formula & space group & method & atomic volume [Å³ per atom] \\
\hline
Zr2TiS3Se3 & Cm & r2SCAN+D3(BJ) & 23.1 \\
Co8Ti & #139 & SevenNet-0 (machine-learned potential) & 11.1 \\